First-principles data

[rev-vdW-DF2//r²SCAN+rVV10] amorphous SiO2 with 4.1 OH per 100 Å² of surface, methanethiol adsorbed, simulation cell cross-section 1.45 nm² (remark: not checked against measurements; one patch of a glass that a learned potential made; the slab has a lower form): molecular adsorption energy (negative if bound) = -0.67 eV
[optB88-vdW//r²SCAN+rVV10] bare TiN(100) surface, bis(ethylbenzene)molybdenum adsorbed on a full inhibitor layer of butanethiol (bound by BuSH → C4H9S* + ½ H2; 5.6 per nm²), less one molecule per cell,, simulation cell cross-section 1.78 nm² (remark: not checked against measurements; a structure isn't fully relaxed; its electronic state is in doubt; the reference layer relaxed to a lower form): molecular adsorption energy (negative if bound) = -0.96 eV
[r²SCAN+rVV10] clean (111) facet of Cu, methoxo(methyl)bis(methylcyclopentadienyl)hafnium adsorbed on a full inhibitor layer of 3-hexyne (bound by hexyne → C6H9* + ½ H2; 2.7 per nm²), simulation cell cross-section 1.48 nm² (remark: not checked against measurements): molecular adsorption energy (negative if bound) = -0.72 eV
[ωB97M-V//r²SCAN+rVV10] amorphous Al2O3 with 7.2 OH per 100 Å² of surface, MoO2Cl2 adsorbed on a full inhibitor layer of (diethylamino)trimethylsilane (bound by SiMe3(NEt2) + H* → SiC3H9* + C4H11N; 2.7 per nm²), less one molecule per cell,, simulation cell cross-section 1.11 nm² (remark: not checked against measurements; one patch of a glass that a learned potential made; the slab has a lower form): molecular adsorption energy (negative if bound) = -1.26 eV
[r²SCAN+rVV10] bare W(110), HfCl4 adsorbed on a full inhibitor layer of trimethoxy(propyl)silane (bound by Si(nPr)(OMe)3 → SiC5H13O2* + CH2O* + ½ H2; 2.0 per nm²), less one molecule per cell,, 1.48 nm² cell (remark: not checked against measurements; the reference layer relaxed to a lower form): molecular adsorption energy (negative if bound) = -2.69 eV
[HSE06-D3(BJ)//r²SCAN+rVV10] amorphous Si3N4 with 4.3 NH2 and 4.3 NH per 100 Å² of surface, (1,3-cyclohexadiene)(p-cymene)ruthenium adsorbed, simulation cell cross-section 1.16 nm² (remark: not checked against measurements; one patch of a glass that a learned potential made; the slab has a lower form): molecular adsorption energy (negative if bound) = -1.17 eV
[r²SCAN+rVV10] bare Ru(0001), HfCl4 adsorbed on a full inhibitor layer of pivalic acid (bound by tBuCOOH → C5H9O2* + ½ H2; 3.8 per nm²), 1.57 nm² cell (remark: not checked against measurements): molecular adsorption energy (negative if bound) = -0.58 eV
[optB88-vdW//r²SCAN+rVV10] clean (0001) facet of Co, HfCl4 adsorbed on a full inhibitor layer of aniline (bound by aniline → C6H6N* + ½ H2; 2.0 per nm²), simulation cell cross-section 1.47 nm² (remark: not checked against measurements; the inhibitors move aside, over an unknown barrier): molecular adsorption energy (negative if bound) = -1.94 eV